- monoclinic Cd6SSe5 [Cm]: PBE lattice constant a 22.62 Å, lattice constant b 4.355 Å, lattice constant c 7.541 Å
- tetragonal beryllium zinc oxide Be3ZnO4 [I-42m], (001) biaxial strain, ε∥ = +0.5%: PBEsol lattice constant a 4.046 Å, lattice constant c 7.808 Å